1. decomposition of adsorbed CH3Cl to adsorbed CH3 and adsorbed Cl on the nitrogen-terminated (10-11) face of ε-TaN: harmonic transition-state theory on optB88-vdW//rev-vdW-DF2 (remark: the same calculation in rev-vdW-DF2 missed its lab check on barriers) log10 of the forward rate constant in s⁻¹ (200 °C) 12.5, log10 of the forward rate constant in s⁻¹ (300 °C) 12.7, log10 of the forward rate constant in s⁻¹ (400 °C) 12.9, log10 of the backward rate constant in s⁻¹ (300 °C, per site at unit coverages) -10.4, log10 of the reaction probability per collision from the gas (300 °C) 0.0